Simulation summary

Task: estimate the HSE06 result for CsRbS in R-3m (remark: doubtful).
Answer: directionally averaged hole effective mass (harmonic mean) 2.639 m_0